{"compound": "one HF molecule on free-standing monolayer h-BN with a four-atom hole (one N and its three neighbours) whose 6 rim atoms each carry one H", "system": "at the transition state for passing through", "method": "r2SCAN+rVV10", "remark": "within the noise", "ν_imag along the path (sheet atoms frozen) [cm^-1]": 42}